* ordered ReS1.5Te0.5 (space group Pm, monoclinic): r2SCAN+D3(BJ) mean bond length between the Re site and its 6 nearest neighbours 2.478 Å